Cs₂KGdAt₆ (Fm3̄m) | r²SCAN+rVV10 shifted to the HSE06 gap | long-wavelength index of refraction 1.87 | ion-clamped dielectric constant 3.50 | n at 589 nm 1.93 | Abbe number 20 | E_onset (direct absorption, α = 1/μm) 3.70 eV | theoretical absorption onset energy minus bandgap 0.07 eV
CoCN2 (P63/mmc) | r²SCAN shifted to the HSE06 gap | long-wavelength index of refraction 2.33 | ion-clamped dielectric constant 5.43 | n at 589 nm 2.45 | long-wavelength birefringence 0.927 | double refraction for 589 nm light 1.018 | Abbe number 13
SnGe2F6 (C2/c) | r²SCAN+rVV10 shifted to the HSE06 gap | long-wavelength index of refraction 1.77 | ion-clamped dielectric constant 3.15 | n at 589 nm 1.82 | long-wavelength birefringence 0.035 | double refraction for 589 nm light 0.045 | Abbe number 26
Li₄MnWO₆ (C2) | r²SCAN+U shifted to the HSE06 gap | long-wavelength index of refraction 2.04 | ion-clamped dielectric constant 4.15 | n at 589 nm 2.13 | long-wavelength birefringence 0.101 | double refraction for 589 nm light 0.158 | Abbe number 11
Na₇Co₂O₆ (Cc) | r²SCAN+U shifted to the HSE06 gap | long-wavelength index of refraction 1.73 | ion-clamped dielectric constant 2.99 | n at 589 nm 1.80 | long-wavelength birefringence 0.101 | double refraction for 589 nm light 0.124 | E_onset (direct absorption, α = 1/μm) 2.55 eV
K₂Ge₄O₇ (P3̄m1) | r²SCAN shifted to the HSE06 gap | long-wavelength index of refraction 1.79 | ion-clamped dielectric constant 3.20 | n at 589 nm 1.83 | long-wavelength birefringence 0.046 | double refraction for 589 nm light 0.057 | Abbe number 26
BaSiO3 (P212121) | r²SCAN shifted to the HSE06 gap | long-wavelength index of refraction 1.67 | ion-clamped dielectric constant 2.79 | n at 589 nm 1.69 | long-wavelength birefringence 0.013 | double refraction for 589 nm light 0.013 | Abbe number 62 [measured: refractive index 1.67]
Ca₂V(HPO₄)₂(PO₄)·H₂O (C2/c) | r²SCAN+U shifted to the HSE06 gap | long-wavelength index of refraction 1.65 | ion-clamped dielectric constant 2.73 | n at 589 nm 1.67 | long-wavelength birefringence 0.033 | double refraction for 589 nm light 0.040 | Abbe number 52